Computed values

Formula  Space group  Functional  Maximum directional lattice thermal conductivity at 300 K from the Boltzmann transport equation with r2SCAN [W/mK]
ZnGaON  No. 26  r²SCAN  43.23